Computed values

Formula	System	Theory	Remark	Result
amorphous Al2O3 with 7.2 OH per nm²	WF6 adsorbed on a full inhibitor layer of acetic acid (bound by AcOH + OH* → C2H3O2* + H2O; 5.4 per nm²), less one molecule per cell,, 1.11 nm² cell	HSE06-D3(BJ)//r²SCAN+rVV10	not checked against measurements; one patch of a glass that a learned potential made; the reference layer relaxed to a lower form; the slab has a lower form	E_ads of the molecule (negative = bound) -0.58 eV
the (21-33) twin boundary in hcp Hf	-	r²SCAN	not checked against measurements; may depend on the cell's size	work of decohesion to relaxed, pristine free surfaces 3.30 J m⁻²
a-SiO2 (4.1 OH/nm²)	C atom (in C12H31MoN4; bonded to 3 H and N; one of 4 alike) of reacted Mo(NtBu)2(NMe2)2 (turned into C12H31MoN4 (with H from the slab, on O)), adsorbate coverage of 0.34 per nm²	HSE06 ΔSCF on r²SCAN+rVV10 geometries	its lab check passed, but had no case like this; one small patch, and a learned potential made the glass; the surface is metastable, as it has a lower form; other products may be lower	BE(C 1s) relative to E_vac of the surface prior to adsorption (single-line experimental calibration) 290.71 eV
Ni(CH2CHCH2) adsorbed on the Al(CH3)-precovered (6.4 nm⁻²), Al/Ni-terminated NiAl(110) surface	cell cross-section 0.94 nm^2	r²SCAN+rVV10//rev-vdW-DF2	the same calculation in rev-vdW-DF2 missed its lab check on clean surfaces; the layer rearranges into a higher form than its reference, and a lower one may exist	formation energy (reference species: Ni(s), CH4(g), H2(g)) 3.53 eV; weakening of adsorption relative to the clean surface (positive if weaker) 0.18 eV